* BaCaC4N4S4 (C2): AK13 conduction-band effective mass 2.85 mₑ
* PbSbNO2 (Ima2): DFT-LDA lowest optical phonon frequency at Γ (imaginary shown as negative) -111.5 cm⁻¹
* AgCuCdSnSe4 (I-4): HSE harmonic mean of the directional hole effective masses 0.207 mₑ
* Ir4Sn3Pb5 (P-43m): LDA (VWN) calculated bandgap energy 0.00 eV
* CaMgBiH (P4/nmm): TPSSh calculated minimum vertical band gap 1.246 eV
* Ra2LaMoO6 (Fm-3m): r²SCAN calculated bandgap energy 0.00 eV
* WP2 (C2/m), +3% uniaxial strain along [100], other dimensions held: GGA-PBEsol electronic density of states near the Fermi level (within about 0.2 eV) 0.308 states/eV per atom, E_strain 17.40 meV per atom, uniaxial stress (tension positive) 12.24 GPa
* LaHgHfSb3 (P21/m): GGA-PBEsol electronic density of states near the Fermi level (within about 0.4 eV) 0.401 states/eV per atom, G_VRH 27.36 GPa, aggregate Young's modulus Y (VRH) 72.04 GPa, νH 0.317, polycrystalline longitudinal sound velocity 3.299 km/s, speed of sound (shear waves, polycrystal) 1.709 km/s
* Na2MnSnS4 (I-4): HSE cell length a 6.375 Å, c 10.22 Å, calculated density 2.780 g/cm^3, average nearest-neighbor distance 2.500 Å, shortest Sn nearest-neighbour distance 2.398 Å, longest center-to-vertex distance in the Sn coordination polyhedron 2.398 Å
* ZrSe5 (Cmcm), [001] axis strained uniaxially by -0.8%: rVV10 (remark: without LO-TO splitting) top zone-centre optical mode 282 cm⁻¹
* Rh2NiGe (P4/mmm): r²SCAN calculated density 10.81 g/cm^3, average nearest-neighbor distance 2.585 Å, cell length a 3.915 Å, c 3.377 Å, ⟨dNN⟩ (Ni site, 8-fold coordination) 2.585 Å
* Rb2AsPSe6 (Imm2): optB88-vdW formation energy from the elements -0.53 eV atom⁻¹
* PdTe2 (P-3m1), +1% uniaxial strain along [11-20]: PBEsol+DMFT highest long-lived on-site d-electron moment in the paramagnetic (PM) phase 0.032 Bohr magnetons, maximum equal-time d-shell moment 0.818 Bohr magnetons, QP mass enhancement 1.019
* Sn2Sb2STe4 (P-3m1): r2SCAN-L (remark: doubtful: the gap is so narrow that the bands may be inverted) conduction-band effective mass 0.13 mₑ
* Cd4Hg2S3Se3 (Cm): DFT-LDA (remark: doubtful: the gap is so narrow that the bands may be crossed or inverted) calculated bandgap energy 0.03 eV
* KF2H (P63/mmc): rSCAN calculated minimum vertical band gap 7.373 eV